Simulation summary

| Crystal | Symmetry | Theory | ρλ product along the least favorable axis [×10⁻¹⁶ Ω m²] | Spin polarisation of the current [%] |
|---|---|---|---|---|
| FeNiPt | Cm, monoclinic | r²SCAN | 11.4 | 65 |
| NbCr₂Ni₉ | P4/mmm, tetragonal | r²SCAN | 45.4 | 30 |